Simulation summary

formula; space group; method; bulk modulus [GPa]
Na2Cd(SO4)2; C2/c, #15; r2SCAN; 48
Ca2MnN3; P-1, #2; r2SCAN; 106
Bi2Cu5B4O14; P-1, #2; r2SCAN; 65
CoSnGe; F-43m; r2SCAN; 120
Ag2ScAsSe4; Imma, #74; r2SCAN; 71
Zr5In4Ga; P4/mmm, #123; r2SCAN; 102
Sr3Ca3SnS8; R-3m, #166; r2SCAN+rVV10; 52
Mg2SnO4; Pbam; r2SCAN; 149
Y5Ni2Te; I4/mcm, #140; r2SCAN; 64
orthorhombic SrPbO3; Pnma, #62; r2SCAN; 124
RbTl2Ga3F12; R-3m, #166; r2SCAN; 36
HfTiFe2Ir2Ga2; P-4m2, #115; r2SCAN; 224